First-principles data

At the rev-vdW-DF2 level, BH3 adsorbed on Rh(111) precovered with 6.0 Cl per nm² (1.01 nm² cell) shows a shortest bond from adsorbate B to surface Rh of 2.15 Å, a shortest bond from adsorbate H to surface Rh of 1.66 Å and a longest B-H bond length within the adsorbate of 1.44 Å.